transition-state theory on HSE06-D3(BJ)//r2SCAN+rVV10 with a CCSD(T) cluster correction run on Si(110), with one H on each top Si atom, etch step (*Si)(*SiH)2Si(OH) + HF(g) → (*Si)(*SiH)SiF(OH) + *SiH2 (HF breaking the Si-Si chain bond), 1.25 nm² cell (remark: r2SCAN+rVV10 missed its lab check on barriers) finished: decadic logarithm of the barrier-crossing frequency per vacant site in s⁻¹ from the gas at 1 Torr and 25 °C = -26.8, decadic logarithm of the barrier-crossing frequency per vacant site in s⁻¹ from the gas at 1 Torr and 250 °C = -14.2, decadic logarithm of the barrier-crossing frequency per vacant site in s⁻¹ from the gas at 1 Torr and 600 °C = -7.3, log10 of the rate constant in s⁻¹ for passage from the adsorbed state through the TS at 25 °C = -23.3, log10 of the rate constant in s⁻¹ for passage from the adsorbed state through the TS at 250 °C = -8.2, log10 of the rate constant in s⁻¹ for passage from the adsorbed state through the TS at 600 °C = -0.2
transition-state theory on HSE06-D3(BJ)//r2SCAN+rVV10 run on Ge(111) surface with Cl termination, reaction H(g) + Cl* → HCl(g) (abstraction by a radical) at a surface Ge atom, 1.25 nm² slab cell (remark: r2SCAN+rVV10 missed its lab check on barriers) finished: log10 of the number of barrier crossings per second per free site from the gas at 1 Torr, 300 °C = 5.1, log10 of the number of barrier crossings per second per free site from the gas at 1 Torr, 400 °C = 5.3, log10 of the number of barrier crossings per second per free site from the gas at 1 Torr, 500 °C = 5.5
transition-state theory on HSE06-D3(BJ)//r2SCAN+rVV10 run on Cl-terminated Si0.5Ge0.5(100)-(2×1) with one Cl per dimer atom, etch step (*Ge)2SiCl2 + HCl(g) → (*Ge)SiCl3 + *GeH (HCl breaking the Si-Ge back bond; once the site has reacted with 1 HCl), Si site, starting coordination 2 Cl (2.05, 2.07 Å) + 2 Ge (2.40, 2.41 Å), rupture of the 2.41 Å bond, lateral cell area 1.22 nm² (remark: r2SCAN+rVV10 missed its lab check on barriers; includes the strain of a crowded layer; one random arrangement of the alloy) finished: decadic logarithm of the barrier-crossing frequency per vacant site in s⁻¹ from the gas at 1 Torr and 25 °C = -23.1, decadic logarithm of the barrier-crossing frequency per vacant site in s⁻¹ from the gas at 1 Torr and 250 °C = -12.2, decadic logarithm of the barrier-crossing frequency per vacant site in s⁻¹ from the gas at 1 Torr and 600 °C = -6.2, log10 of the rate constant in s⁻¹ for passage from the adsorbed state through the TS at 25 °C = -17.5, log10 of the rate constant in s⁻¹ for passage from the adsorbed state through the TS at 250 °C = -5.6
transition-state theory on ωB97M-V//r2SCAN+rVV10 with a CCSD(T) cluster correction run on α-cristobalite SiO2(101) with 4.9 single Si-OH groups per nm², reaction O-H* + SiH4 → O-SiH3* + H2 (first ligand exchange), 1.63 nm² slab cell (remark: r2SCAN+rVV10 missed its lab check on barriers) finished: log10 of the number of barrier crossings per second per free site from the gas at 1 Torr, 100 °C = -18.7, log10 of the number of barrier crossings per second per free site from the gas at 1 Torr, 200 °C = -14.2, log10 of the number of barrier crossings per second per free site from the gas at 1 Torr, 300 °C = -11.3, log10 of the number of barrier crossings per second per free site from the gas at 1 Torr, 400 °C = -9.3, common logarithm of the rate constant in s⁻¹ for the adsorbed reactant to cross the barrier at 100 °C = -12.4, common logarithm of the rate constant in s⁻¹ for the adsorbed reactant to cross the barrier at 200 °C = -7.5
transition-state theory on HSE06-D3(BJ)//r2SCAN+rVV10 run on otherwise H-covered 4H-SiC(000-1), reaction SiCl4(g) → SiCl3* + Cl* (dissociative adsorption) at two neighbouring top atoms (bare C and bare C), 0.98 nm² slab cell (remark: r2SCAN+rVV10 missed its lab check on barriers; a spin crossing wasn't calculated) finished: log10 of the number of barrier crossings per second per free site from the gas at 1 Torr, 1100 °C = 0.0, log10 of the number of barrier crossings per second per free site from the gas at 1 Torr, 1350 °C = 0.5, log10 of the number of barrier crossings per second per free site from the gas at 1 Torr, 1600 °C = 0.8, common logarithm of the rate constant in s⁻¹ for the adsorbed reactant to cross the barrier at 1100 °C = 8.4, common logarithm of the rate constant in s⁻¹ for the adsorbed reactant to cross the barrier at 1350 °C = 9.0, common logarithm of the rate constant in s⁻¹ for the adsorbed reactant to cross the barrier at 1600 °C = 9.5
transition-state theory on rev-vdW-DF2//r2SCAN+rVV10 run on OH/NH-terminated β-Si3N4(0001) (6.0 OH/nm², 6.0 NH/nm²), etch step (*N)2(*NH)SiF + HF(g) → (*N)2SiF2···*NH2 (HF adding across the Si-N back bond (to *NH)), periodic slab with a lateral area of 1.50 nm² (remark: r2SCAN+rVV10 missed its lab check on barriers; the surface is metastable, as it has a lower form) finished: decadic logarithm of the barrier-crossing frequency per vacant site in s⁻¹ from the gas at 1 Torr and 25 °C = -10.5, decadic logarithm of the barrier-crossing frequency per vacant site in s⁻¹ from the gas at 1 Torr and 250 °C = -5.0, decadic logarithm of the barrier-crossing frequency per vacant site in s⁻¹ from the gas at 1 Torr and 600 °C = -2.0, log10 of the rate constant in s⁻¹ for passage from the adsorbed state through the TS at 25 °C = -6.4, log10 of the rate constant in s⁻¹ for passage from the adsorbed state through the TS at 250 °C = 1.6, log10 of the rate constant in s⁻¹ for passage from the adsorbed state through the TS at 600 °C = 5.7
transition-state theory on RPBE//r2SCAN+rVV10 run on non-crystalline HfO2 with 6.7 F atoms per square nanometre, ligand transfer F* + SOCl2 → Cl* + SOFCl, which hands Cl to a top Hf atom (originally bonded to 5 F and 1 O), lateral cell area of 1.19 nm² (remark: r2SCAN+rVV10 missed its lab check on barriers; a higher saddle may lie on the way; a lower path may exist; one patch of a glass that a learned potential made; the barrier may be largely the molecule's release from another site; the surface is metastable, as it has a lower form) finished: common logarithm of the reaction frequency per free site in s⁻¹ at 150 °C, gas supplied at 1 Torr = -12.5, common logarithm of the reaction frequency per free site in s⁻¹ at 250 °C, gas supplied at 1 Torr = -10.0, common logarithm of the reaction frequency per free site in s⁻¹ at 350 °C, gas supplied at 1 Torr = -8.2